First-principles data

We ran PBEsol on the (10-10) surface of hexagonal Cr3N [#182] (no spin) and found that its work function is 4.24 eV.

When Na6Fe2ClO8F [Fm-3m] is calculated with a learned potential, quasi-harmonic to first order, on a structure that the potential relaxed and DFT didn't, the MLIP-predicted CLTE at room temperature, averaged over the three axes is 20.5 10⁻⁶/K, the Grüneisen γ (300 K, ML potential) is 1.10, the thermal pressure coefficient αK_T at room temperature (MLIP) is 2.43 MPa/K, the axial thermal expansivity along a at room temperature using a machine-learned force field is 20.5 10⁻⁶/K, the MLIP-predicted axial thermal expansion coefficient α_b at room temperature is 20.5 10⁻⁶/K and the α_c (300 K, MLIP) is 20.5 10⁻⁶/K.